Calculated properties

Crystal & Space group & System & Theory & Remark & Result \\
\hline
MgH$_{4}$C$_{4}$O$_{6}$(11-1) surface & C2/c & MgH termination above 2 O, from the bulk band edges & HSE06 & - & electron affinity (EA) 1.69 eV \\
CsAgO & I4/mmm & Sm on Ag's site & r2SCAN+rVV10 with HSE06 band edges & further charges may be stable; 4f levels left out & (1+/2+) thermodynamic transition level above the valence band edge 1.33 eV; (1+/2+) thermodynamic transition level below the conduction band edge 1.42 eV; (0/1+) thermodynamic transition level above the valence band edge 2.21 eV; (0/1+) thermodynamic transition level below the conduction band edge 0.53 eV \\
zinc-blende InP & F-43m & Sn on In's site next to a vacancy of In & HSE06 & Sn_In–v_In(0) can rearrange into a lower defect; Sn_In–v_In can rearrange into a lower defect; v_In can rearrange into a lower defect & pairing energy (> 0 is attractive) for Sn$_\text{In}^{1+}$ + v$_\text{In}^{1-}$ → (Sn$_\text{In}$–v$_\text{In}$)$^{0}$ 0.48 eV \\
ordered Mg$_{0.75}$Cd$_{0.25}$Te(110) surface & P-43m & MgCdTe$_{2}$ termination above Mg$_{2}$Te$_{2}$, from the bulk band edges & r2SCAN+rVV10 & - & E$_{vac}$ − E$_{VBM}$ 6.07 eV \\
CoPd3Cu2 & P4/mmm & (100) surface, ending in half a plane of Pd over CoCu2 & r2SCAN & - & vacuum work function 4.51 eV \\
BaLa$_{2}$ZnO$_{5}$(112) surface & I4/mcm & half a layer of Zn$_{2}$O$_{2}$ termination above O, from the bulk band edges & r2SCAN & - & electron affinity (EA) 1.26 eV \\
alpha-quartz SiO$_{2}$ & - & S incorporated on the O sublattice next to a Si vacancy defect (S$_\text{O}$–v$_\text{Si}$) & HSE06 & S_O–v_Si(-4) may not be converged & metastable (4-/3-) thermodynamic transition level above the valence band edge 6.52 eV; metastable (4-/3-) thermodynamic transition level below the conduction band edge 1.27 eV \\
AlTaO$_{4}$ & C2/m & Al interstitial (Al$_\text{i}$) & HSE06 & - & (2+/3+) thermodynamic transition level above the valence band edge 3.17 eV; (2+/3+) thermodynamic transition level below the conduction band edge 2.57 eV; (1+/2+) thermodynamic transition level above the valence band edge 3.87 eV; (1+/2+) thermodynamic transition level below the conduction band edge 1.87 eV; (1-/1+) thermodynamic transition level above the valence band edge 5.15 eV; (1-/1+) thermodynamic transition level below the conduction band edge 0.59 eV \\